Within HSE06-D3(BJ)//r²SCAN+rVV10, the etch step (*O)SiF3 + CHF3(g) → *OCHF2 + SiF4(g) (CHF3 breaking the last Si-O back bond; once the site has reacted with 1 HF) on a-SiO2 with a surface fluorine concentration of 4.1 at./nm² (at the Si atom initially coordinated to three F at 1.56, 1.57 and 1.57 Å and one O at 1.61 Å, breaking the 1.61 Å bond, 1.45 nm² supercell) (remark: one edge is a state of the slab's back; one patch of a glass that a learned potential made; one site of one small amorphous model; the surface is metastable, as it has a lower form) is found to have a calculated thin-slab energy gap before the reaction step, taking surface states into account of 7.63 eV, a vacuum-referenced highest occupied eigenvalue of the slab prior to the step of -9.85 eV, an energy of the lowest unoccupied state of the initial slab, referenced to vacuum of -2.22 eV, a calculated gap between the highest occupied and lowest unoccupied levels of the thin slab at the TS, including surface states of 4.50 eV, a calculated thin-slab band gap including surface states after the reaction step and removal of any gaseous product of 7.60 eV and an E_HOMO of the reacted slab (E_vac = 0, any gas product removed) of -9.91 eV.
Within HSE06-D3(BJ)//r²SCAN+rVV10, the etch step (*Si)SiI3 + H2O(g) → *SiH + SiI3(OH)(g) (H2O breaking the last Si-Si back bond) on (111) surface of silicon with every outermost atom terminated by a single hydrogen atom (1.15 nm² surface cell) (remark: its k-points omit Γ, so the gap may be too wide) is found to have a calculated thin-slab energy gap before the reaction step, taking surface states into account of 1.85 eV, a vacuum-referenced highest occupied eigenvalue of the slab prior to the step of -5.55 eV, an energy of the lowest unoccupied state of the initial slab, referenced to vacuum of -3.69 eV, a calculated gap between the highest occupied and lowest unoccupied levels of the thin slab at the TS, including surface states of 1.77 eV, a calculated thin-slab band gap including surface states after the reaction step and removal of any gaseous product of 1.85 eV and an E_HOMO of the reacted slab (E_vac = 0, any gas product removed) of -5.27 eV.